Within HSE06, Zr2Au4Zn3 in C2/m is found to have a density of states within about 0.2 eV of the Fermi level of 0.346 states/eV per atom.
zirconium germanate (ZrGeO4) in Pmmm was studied in PBEsol, where its mean electron effective mass equals 0.29 electron masses.
Within r²SCAN, HfFePd6 in P4/mmm (remark: not the ground state) is found to have a computed band gap of 0.00 eV.
Cs2TeO3 in P321 was studied in r²SCAN, where its elastic constant C33 equals 32.38 GPa, its elastic constant C44 equals 6.09 GPa, its Poisson's ratio (Hill average) equals 0.334, its longitudinal speed of sound in a polycrystal equals 2.627 km/s, its transverse speed of sound in a polycrystal equals 1.313 km/s and its elastic Debye temperature equals 146.8 K.
Within LDA+U, Y2ScTiO6 in R-3 is found to have a net magnetic moment of 0.10 μB per atom.
B2 IrAl in Pm-3m (-0.75% biaxial strain in the (111) plane) was studied in optB88-vdW, where its density of states within about 0.2 eV of the Fermi level equals 0.372 states/eV per atom, its energy relative to the unstrained cell equals 1.980 meV/atom and its mean in-plane stress, positive in tension equals -3.258 GPa.
manganese(II) chloride (MnCl2) in Cmc21 was studied in HSE06, where its largest spin moment on one atom equals 4.622 μB.
Rb3Cl2Br in P-3m1 was studied in LDA, where its mean electron effective mass equals 0.37 electron masses.